When Rb4ZnCdPbSn (Cm, no. 8) is calculated with optB88-vdW (remark: doubtful: it includes the strain energy of another functional's geometry), the formation energy is -0.27 eV/atom.
When CrRu2ZnGa (Pmmn, no. 59) (2 + 2 superlattice) is calculated with MACE-MPA-0 (machine-learned potential), the formation energy is -0.06 eV/atom.
We ran HSE06 on Ag2Pt (P-3m1, no. 164) and found that its calculated band gap is 0.00 eV.
We ran LDA on a free-standing 2D crystal of HfSSe (two layers, parallel, Se over Hf) (remark: doubtful) and found that its electron affinity is 5.35 eV.
When Pd5Sn (Cmmm) is calculated with LDA, the formation energy is -0.36 eV/atom.
When Pt2AgGa (P4/mmm) is calculated with PBEsol, the calculated band gap is 0.00 eV.
We ran PET-OMAD-S (machine-learned potential) on IrGaSi (P2/m, no. 10) (1 + 1 superlattice) and found that its shear modulus (Hill average) is 78.88 GPa, its Young's modulus (Hill average) is 204.9 GPa, its Poisson's ratio (Hill average) is 0.298, its longitudinal speed of sound in a polycrystal is 5.003 km/s, its transverse speed of sound in a polycrystal is 2.681 km/s and its elastic Debye temperature is 364.5 K.
When NbRuCoAl (F-43m) is calculated with RPA@PBEsol (remark: doubtful: it includes the strain energy of another functional's geometry), the formation energy is -0.45 eV/atom.